Simulation summary

Crystal, System, Method, Remark, ¹⁷O quadrupole coupling constant (C_Q) [MHz], ηQ
non-crystalline InGaZnO4 formed by cooling at 3 kelvin per picosecond, "O atom (bonded to 2 In and 1 Ga; 2.29 Å from the defect) at an O vacancy (charge +2; the missing O was bonded to 3 In and 1 Zn; nearest metals In at 2.2 Å, In at 2.3 Å, In at 2.6 Å, Zn at 2.7 Å and Ga at 3.1 Å)", r2SCAN, such values missed their lab check; a learned potential made the glass, 5.93, 0.40